Calculated properties

Q: What does HSE06 hybrid DFT give for an oxygen interstitial defect adjacent to scandium at the silicon position (O$_{i}$–Sc$_{Si}$) in 4H-SiC (4H polytype, charge +1, spin 1, on the quasi-cubic site of Si, about C1 symmetry, nucleus: C with 3 Si at 1.85 to 1.88 Å and 1 Sc at 2.13 Å, 3.68 Å from the atom with the most spin) (remark: the ground state is unsure)?
A: The carbon-13 contact hyperfine coupling is 25.7 MHz, the ¹³C anisotropic hyperfine parameter b (A∥ = a + 2b) is 23.7 MHz, the N↑ − N↓ in the atom's Voronoi cell is 0.489 electrons, the s-orbital spin population in the atom's PAW sphere is 0.016 electrons and the spin-up minus spin-down p occupation in the atom's PAW sphere is 0.268 electrons.

Q: What does r²SCAN on HSE06 geometries give for Mg on C's site next to S on C's site in C [Fd-3m] (charge +1, spin 1/2, about C3v symmetry, nucleus: C with 4 C at 1.50 to 1.60 Å and 1 Mg at 1.95 Å, 1.59 Å from the atom with the most spin, mean of 3 alike) (remark: in a test radical the isotropic part was over 25% off the all-electron value)?
A: The carbon-13 contact hyperfine coupling is -1.36 MHz and the ¹³C anisotropic hyperfine parameter b (A∥ = a + 2b) is 3.05 MHz.